## BiRu₃O₉ (R3̄, no. 148)
HSE06+D3 results
net magnetization: 0.00 μB/atom

## EuIn₁₅Te₇Se₁₆I (P1, no. 1)
r²SCAN+rVV10 results
theoretical density: 5.07 g/cc
energy relative to competing phases: 44 meV per atom
atomisation energy per atom: 3.25 eV per atom

## Co₃WN₄ (I4̄2m, no. 121)
r2SCAN meta-GGA results
volume: 11.2 Å³/atom

## AgHfSbSe₄ (P4₁22, no. 91)
HSE06 hybrid DFT results
calculated Eg: 1.48 eV

## sodium indate (R3̄m, no. 166), hydrogen at an interstitial site
a hydrogen-like model (on r²SCAN's band mass) results
remark: a hydrogen-like estimate
donor ionisation energy (EC − ED): 0.05 eV
depth of the deepest CTL from the closest band edge: 0.05 eV

## GeSi₂C₃ (Cmc2₁, no. 36)
r²SCAN+rVV10 results
volume: 10.8 Å³/atom

## TiMoN₄H₂ (Pm, no. 6)
r²SCAN+rVV10 results
area-normalized exfoliation energy: 41.2 meV/Å^2

## KNi₃SbO₆ (C2/m, no. 12)
r²SCAN+U results
E_form: -1.48 eV per atom